Computed values

The etch step (*N)2(*NH)Si(SH) + HF(g) → (*N)2SiF(SH) + *NH2 (HF breaking the Si-N back bond (to *NH)) on NH2/NH-terminated β-Si3N4(0001) (6.0 NH2/nm², 6.0 NH/nm²) (cell area 1.50 nm²) was studied in HSE06-D3(BJ)//r2SCAN+rVV10 (remark: not checked against measurements; other bonds change too), where its energy change on forming the product from the separated reactants at the most favourable site identified equals 1.34 eV.
Within optB88-vdW//rev-vdW-DF2, the reaction SiBr3Cl* → SiBr2Cl* + Br* on Si-terminated ZrSi2(021) (axes c < a < b) (remark: not checked against measurements) is found to have a reaction energy with each species adsorbed separately of -1.77 eV.
Within RPBE//rev-vdW-DF2, the reaction CHCHCHCHC* → CHCHCHC* + CH* on N/Ti-terminated TiN(100) (remark: not checked against measurements) is found to have a reaction energy with each species adsorbed separately of 1.04 eV.
loss of one F atom from adsorbed SiClF to the surface, forming SiCl* and F*, on Si-terminated NiSi2(111) was studied in r2SCAN+rVV10//rev-vdW-DF2 (remark: not checked against measurements), where its reaction energy with each species adsorbed separately equals -0.21 eV.
The reaction O-H* + MoO2Cl2 → O-MoO2Cl* + HCl at a full inhibitor layer of acetic acid (bound by AcOH + OH* → C2H3O2* + H2O; 3.4 per nm²) on amorphous WO3 with 4.1 OH per nm² (a model of tungsten's native oxide) (1.46 nm² cell) was studied in r2SCAN+rVV10 (remark: not checked against measurements; one patch of a glass that a learned potential made), where its ΔE, separated reactants → adsorbed products equals 0.03 eV and its net reaction energy with reactants and products at infinite separation equals 0.44 eV.
Within RPBE//rev-vdW-DF2, cleavage of hydrogen from surface-bound CH3C(CH2)NCCH3, with CH3CNC(CH2)CH2 and H both staying adsorbed, on θ-CuAl2(001) terminated by aluminum (remark: not checked against measurements) is found to have a reaction energy with each species adsorbed separately of 0.29 eV.
the reaction SiICH2CHCH2* → SiCH2CHCH2* + I* on Co/Si-terminated CoSi(100) was studied in optB88-vdW//rev-vdW-DF2 (remark: not checked against measurements), where its reaction energy with each species adsorbed separately equals 0.30 eV.
Within rev-vdW-DF2, the reaction Nb(CH3)2Cl2* → Nb(CH3)Cl2* + CH3* on Si-terminated NbSi2(10-12) (remark: this method puts whole depositions too far uphill; the surface itself rearranges) is found to have a reaction energy with each species adsorbed separately of -1.06 eV.
the step in which adsorbed CHCHCHCHCO and adsorbed O react to give adsorbed CCHCHCHCO and adsorbed OH on Co(0001) was studied in rev-vdW-DF2 (remark: not checked against measurements), where its reaction energy with each species adsorbed separately equals 0.20 eV.
Within r2SCAN on r2SCAN+rVV10 geometries, the reaction Si-CH3 + HCl → Si-Cl + CH4 of one molecule with one Si-CH3 bond in amorphous organosilicate dielectric (SiCOH) averaging 0.33 methyl groups per silicon atom (simulated as Si30C10O55H30) (one representative site, d(Si–C) = 1.84 Å, attacked Si bound to 3 O + 1 C, leaving C to 3 H + 1 Si, ∠Si–C–X = 107°, 113°, 114°) (remark: the same calculation in r2SCAN+rVV10 missed its lab check on reaction energies; the glass is a bond-switching model) is found to have an E_products − E_reactants (free molecule and empty glass as reactants, byproduct removed to the gas phase) of -1.02 eV.
the splitting of surface-bound Rh(CH3CH(CH2)CH3)(CO)2 into Rh(CO)2 and CH3CH(CH2)CH3 adsorbates on the aluminum/rhodium-terminated (110) face of RhAl was studied in RPBE//rev-vdW-DF2 (remark: this method puts whole depositions too far uphill), where its reaction energy with each species adsorbed separately equals -0.37 eV.
the reaction SiH2N(CH3)2* → SiHN(CH3)2* + H* on W(110) was studied in optB88-vdW//rev-vdW-DF2 (remark: not checked against measurements), where its reaction energy with each species adsorbed separately equals -0.26 eV.
the reaction PtCl* + H* → Pt* + HCl* on Si-terminated PtSi(011) (axes b < a < c) was studied in r2SCAN+rVV10//rev-vdW-DF2 (remark: this method puts whole depositions too far uphill), where its reaction energy with each species adsorbed separately equals 1.88 eV.
The reaction O-H* + MoO2Cl2 → O-MoO2Cl* + HCl at a full inhibitor layer of (3-aminopropyl)triethoxysilane (bound by APTES + H* → SiC7H18NO2* + C2H6O; 1.4 per nm²) on amorphous SiO2 with 4.1 OH/nm² (surface cell area 1.45 nm²) was studied in HSE06-D3(BJ)//r2SCAN+rVV10 (remark: not checked against measurements; one patch of a glass that a learned potential made; the slab has a lower form), where its ΔE, separated reactants → adsorbed products equals -0.06 eV.
the reaction Ir(CH2CHCH2)3* + H* → Ir(CH2CHCH2)2* + CH3CHCH2* on Ir(211) was studied in rev-vdW-DF2 (remark: this method puts whole depositions too far uphill), where its reaction energy with each species adsorbed separately equals -0.63 eV.
The reaction MoOF4 → MoOF3* + F* at a full inhibitor layer of (dimethylamino)trimethylsilane (bound by SiMe3(NMe2) + H* → SiC3H9* + C2H7N; 2.7 per nm²) on amorphous Al2O3 with 7.2 OH/nm² (surface cell area 1.11 nm²) was studied in rev-vdW-DF2//r2SCAN+rVV10 (remark: not checked against measurements; one patch of a glass that a learned potential made; the slab has a lower form), where its ΔE, separated reactants → adsorbed products equals 0.04 eV.
Within r2SCAN+rVV10//rev-vdW-DF2, the decomposition of surface-bound SiCl(CH3)2 to surface-bound Si(CH3)2 and chlorine adatom on Cu(111) (remark: not checked against measurements) is found to have a reaction energy with each species adsorbed separately of 0.01 eV.
the Ru(0001) surface reaction step Al(CH3)3(s) + RuOF4(s) → Al(CH3)3F(s) + RuOF3(s), with (s) denoting an adsorbed surface species was studied in r2SCAN+rVV10//rev-vdW-DF2 (remark: this method puts whole depositions too far uphill; a bond is so stretched that an adsorbate may be little more than its pieces; a pose with a barely broken bond is lower), where its reaction energy with each species adsorbed separately equals -1.84 eV.
Within HSE06-D3(BJ)//r2SCAN+rVV10, the reaction [C6H6N]* + Ti(NMe2)4 → NMe2* + [C6H6N]Ti(NMe2)3 (Ti(NMe2)4 = tetrakis(dimethylamido)titanium) at a full inhibitor layer of aniline (bound by aniline + OH* → C6H6N* + H2O; 2.7 per nm²), less one molecule per cell, on amorphous TiO2 with 4.1 OH per nm² (1.46 nm² cell) (remark: not checked against measurements; one patch of a glass that a learned potential made) is found to have a ΔE, separated reactants → adsorbed products of -1.17 eV and a net reaction energy with reactants and products at infinite separation of 0.11 eV.
the reaction C2H4* → 2 CH2* on Si/Ti-terminated Ti5Si3(0001) was studied in RPBE//rev-vdW-DF2 (remark: not checked against measurements; its magnetic state may differ from rev-vdW-DF2's; the program warned about an electronic state), where its reaction energy with each species adsorbed separately equals -0.17 eV.
the reaction Si2Cl6* → SiCl2SiCl3* + Cl* on Si-terminated CoSi2(111) precovered with 2.7 Co per nm² (1.12 nm² cell) was studied in optB88-vdW//rev-vdW-DF2 (remark: not checked against measurements; an adsorbate has partly split), where its reaction energy with each species adsorbed separately equals -1.60 eV.
The reaction [C2H3O2]* + Hf(OtBu)4 → OtBu* + [C2H3O2]Hf(OtBu)3* (Hf(OtBu)4 = tetrakis(tert-butoxo)hafnium) at a full inhibitor layer of acetic acid (bound by AcOH + OH* → C2H3O2* + H2O; 6.7 per nm²) on amorphous HfO2 with 6.7 OH/nm² (surface cell area 1.19 nm²) was studied in rev-vdW-DF2//r2SCAN+rVV10 (remark: not checked against measurements; one patch of a glass that a learned potential made; other bonds change too), where its ΔE, separated reactants → adsorbed products equals 1.03 eV.
cyclo[C(CHC)CCCHCHCH]_ads → cyclo[C(CC)CCCHCHCH]_ads + H_ads at the molybdenum (321) surface was studied in RPBE//rev-vdW-DF2 (remark: not checked against measurements), where its reaction energy with each species adsorbed separately equals -0.18 eV.
Within r2SCAN+rVV10//rev-vdW-DF2, the reaction O3* → O2* + O* on Rh(111) precovered with 9.9 O per nm² (1.01 nm² cell) (remark: not checked against measurements; the layer rearranges into a higher form than its reference, and a lower one may exist; it may split as it lands; the search may have missed a lower arrangement of the layer; the slab's lower magnetic state isn't used) is found to have a reaction energy with each species adsorbed separately of -1.58 eV.